With DFT-r2SCAN, we obtain for Y2CuAgC (space group P4/mmm) an average volume per atom of 18.9 Å³/atom.